Computed values

formula & symmetry & system & method & remark & surface energy [J/m²] \\
\hline
intermetallic PtPdNi$_{2}$(11-20) & R-3m, rhombohedral & slab thickness = 5.3 Å & EAM (force field) & - & 1.94 \\
Ti$_{3}$AgTe$_{6}$ (titanium silver telluride) & R-3, rhombohedral & (10-10) facet, slab thickness = 7.6 Å & GAM & doubtful: it includes the strain energy of another functional's geometry & 0.12 \\
VZnGa2 & I-4m2 & (100) surface, 5.4 Å film & DFT-PBEsol & - & 1.91 \\
TlCoCl$_{3}$ (thallium cobalt chloride) & P6$_{3}$/mmc, hexagonal & (10-10) facet, slab thickness = 17.6 Å & WC & doubtful: it includes the strain energy of another functional's geometry & 0.12 \\
CdPbO$_{3}$ (cadmium lead oxide) & R-3, rhombohedral & (0001) facet, slab thickness = 10.0 Å & DFT-PBEsol & - & 0.58 \\
ordered Ba$_{0.5}$Ca$_{0.5}$(110) & P4/nmm, tetragonal & slab thickness = 9.9 Å & DFT-PBEsol & - & 0.43 \\
ordered Cd$_{0.25}$Zn$_{0.75}$Te(010) & Cm, monoclinic & slab thickness = 4.4 Å & CHGNet 0.3.0+D3(BJ) (machine-learned potential) & - & 0.26 \\
intermetallic Co$_{3}$AuSn$_{2}$(10-10) & P-3m1, trigonal & slab thickness = 7.5 Å & DFT-r2SCAN & - & 0.76 \\
Sc5Bi4Se & I4/mmm & (100) surface, 8.3 Å film & HISS & doubtful: it includes the strain energy of another functional's geometry & 0.95 \\
LaRh$_{2}$Si$_{2}$ (lanthanum rhodium silicide) & I4/mmm, tetragonal & (100) facet, slab thickness = 8.2 Å & N12 & doubtful: it includes the strain energy of another functional's geometry & 1.95 \\
CoS$_{2}$Cl$_{2}$(001) & C2/m, monoclinic & slab thickness = 7.0 Å & DFT-PBEsol & - & 0.36 \\
Zn$_{2}$In$_{2}$O$_{5}$ (zinc indium oxide) & R3m, rhombohedral & (11-20) facet, slab thickness = 5.2 Å & N12 & doubtful: it includes the strain energy of another functional's geometry & 0.93 \\
Rh8Al & I4/mmm & (110) surface, 5.7 Å film & DFT-HSE06 & doubtful: it includes the strain energy of another functional's geometry & 2.22 \\
intermetallic Sc$_{5}$Co$_{2}$(001) & C2/c, monoclinic & slab thickness = 15.8 Å & DFT-HSE06 & doubtful: it includes the strain energy of another functional's geometry & 1.39 \\
intermetallic AgCuAu$_{2}$Sn$_{2}$(010) & Cmme, orthorhombic & slab thickness = 13.3 Å & HSEsol & doubtful: it includes the strain energy of another functional's geometry & 0.88 \\
(001)-oriented RuTl$_{2}$Cl$_{2}$Br$_{4}$ surface & C2/m, #12 & 17.5 Å thick film & DFT-PBEsol & - & 0.09 \\